Simulation summary

* Re [P6_3/mmc], point defect C_i, lowest-energy site, C coordinated by 6 Re: r2SCAN meta-GGA nearest C–Re separation 2.04 angstrom, distance between the C atom and the closest Re site of the perfect lattice 1.95 angstrom